theta-aluminum oxide, Al-site vacancy, charge 0, spin 3/2, on the Al site with 4 O at a mean 1.77 Å, about C2 symmetry, nucleus: Al with 6 O at 1.86 to 2.03 Å, 4.35 Å from the atom with the most spin, mean of 2 alike
functional: PBEsol on HSE06 geometries
remark: the ground state is unsure; the isotropic part lacks core polarization
isotropic ²⁷Al hyperfine coupling a: -3.36 MHz
axial ²⁷Al hyperfine coupling b (A∥ = a + 2b): 0.26 MHz

rutile TiO2 with 2 Er for Ti and 1 O vacancy in 12 formula units, lowest arrangement found, stress-free, space group P1, the ideal rutile cell's axes a ≤ b, single domain at 0 K and fixed strain
functional: DFT (LDA)
remark: the same calculation in r2SCAN+rVV10 missed its lab check; the rutile cell can't hold a distortion that may lower it; functionals disagree on whether it's polar; the cell is polar, so this may be a frozen ferroelectric's response; undoped rutile TiO2 comes out much too soft
mean static permittivity: 55.3
static permittivity along a: 39.1
static permittivity along b: 44.7
static permittivity along c: 82.0

gas-phase reaction Hf(NEtMe)4 + HF → HfF(NEtMe)3 + HNEtMe
functional: transition-state theory on PBE0-D3(BJ)
remark: not checked against measurements; the reactants first form a complex; a lower saddle may have been missed; the barrier from the reactants' complex may be much higher; at the collision or kT/h limit
log10 of the rate per molecule in s⁻¹ under 100 Pa of the co-reactant (200 °C): 6.9

zinc-blende InP (F-43m), Li on In's site, charge -2, no free-carrier scattering, 1e20 defects/cm³
functional: PBEsol (partly with r2SCAN force constants) + T-matrix and Boltzmann transport
remark: the same calculation in r2SCAN missed its lab check on dopants that give free carriers; the defect's scattering is probably a little low; the change in the bonds probably reaches beyond the atoms calculated
mean phonon-defect scattering rate (0.5 THz): 0.15 ns⁻¹
mean phonon-defect scattering rate (1 THz): 3.5 ns⁻¹
mean phonon-defect scattering rate (1.5 THz): 30 ns⁻¹
mean phonon-defect scattering rate (2 THz): 59 ns⁻¹
mean phonon-defect scattering rate (3 THz): 220 ns⁻¹

gaseous OsI⁻, quintet, anion of: osmium monoiodide
functional: ωB97X-D3(BJ)
Os-I distance: 2.665 Å

NH3* + F* -> NH2* + HF* step on the Si-terminated C54-TiSi2(111) slab
functional: RPBE//rev-vdW-DF2
remark: not checked against measurements
reaction energy (each species adsorbed separately): 0.85 eV

dimerized Si(100) (2×1) with a monolayer of H, one on each dimer atom, Mo atom (in C10H24MoN3; bonded to 3 N, and to Si of the surface) of the adsorbed product of the step Si-H* + Mo(NtBu)2(NMe2)2 → Si-Mo(NtBu)2(NMe2)* + HNMe2, coverage = 0.85/nm2
functional: r2SCAN ΔSCF on r2SCAN+rVV10 geometries
remark: not checked against measurements; the product may have lower forms; less sure for a transition metal in a compound
core-level Mo 3d5/2 binding-energy shift (relative to Mo bonded to 4 N in gaseous Mo(NtBu)2(NMe2)2): -0.67 eV
initial-state part of the Mo 3d5/2 shift (relative to Mo bonded to 4 N in gaseous Mo(NtBu)2(NMe2)2): 0.79 eV
final-state (screening) part of the Mo 3d5/2 shift (relative to Mo bonded to 4 N in gaseous Mo(NtBu)2(NMe2)2): -1.46 eV

the reaction cyclo[CH(SiCl2)CHCHCHCH]* → (Cp)* + SiCl2* on Si-terminated TiSi(210) (axes b < c < a)
functional: rev-vdW-DF2
remark: not checked against measurements
reaction energy (each species adsorbed separately): -0.32 eV

gas-phase reaction Sb(SiMe3)3 + HF → Sb(SiMe3)2F + SiHMe3
functional: transition-state theory on r2SCAN-D4//PBE0-D3(BJ)
remark: not checked against measurements; the barrier from the reactants' complex may be much higher
log10 of the rate per molecule in s⁻¹ under 100 Pa of the co-reactant (200 °C): -15.2
log10 of the rate per molecule in s⁻¹ under 100 Pa of the co-reactant (300 °C): -11.9
log10 of the rate per molecule in s⁻¹ under 100 Pa of the co-reactant (400 °C): -9.6

amorphous oxide with a metal composition of In:Ga:Zn = 2:1:3, O atom (bonded to 1 In and 3 Zn; 3.01 Å from the defect) at interstitial H (charge -1; as a hydroxyl; nearest metals Zn at 2.5 Å, Zn at 2.6 Å, In at 2.7 Å, In at 2.9 Å and Zn at 2.9 Å)
functional: DFT (r2SCAN)
remark: not checked against measurements; a learned potential made the glass; it may ionize in a larger cell; metals trap two of the electrons, and in HSE06 such forms are almost never as stable as charge +1; without the cell's charged background, about 0.2 eV higher per unit of positive charge; with the core hole its sign may differ
initial-state O 1s binding-energy shift (relative to its element's mean in the defect-free film): 0.31 eV
initial-state O 1s binding-energy shift (relative to the same atom without the defect): 0.13 eV

In-Ga-O in the amorphous phase (In:Ga at. ratio 2:1), O atom (bonded to 1 In and 2 Ga at 1.85 to 2.21 Å), quenched sample no. 1, free of defects
functional: DFT (r2SCAN)
remark: such values missed their lab check; a learned potential made the glass
quadrupole coupling C_Q of ¹⁷O: 5.54 MHz
field-gradient asymmetry η: 0.29

Al(CH3)3I(a) → Al(CH3)3(a) + I(a) on the Mo(110) facet
functional: rev-vdW-DF2
remark: this method missed its lab check; an adsorbate has partly split; a pose with a barely broken bond is lower; further bonds break past the saddle
activation barrier from the adsorbed reactant: 0.06 eV